Simulation summary

With DFT (LDA), we obtain for AgCuNiSn(10-10) surface (R-3m) (6.3 Å film) a density of states within about 0.2 eV of the Fermi level of 0.549 states/eV per atom. With HSEsol, we obtain for MAX-phase V2CGe(11-20) surface (4.5 Å film) a density of states within about 0.2 eV of the Fermi level of 0.414 states/eV per atom. Calculations on CaZnIn4(110) surface (Cmcm) (8.6 Å film) with DFT-PBEsol yield a work function of 3.7 eV. With rev-vdW-DF2, we obtain for a neutral Rh-on-Mg antisite in CaMg2Rh (Cmcm) (32-atom cell) a density of states within about 0.4 eV of the Fermi level of 0.557 states/eV per atom.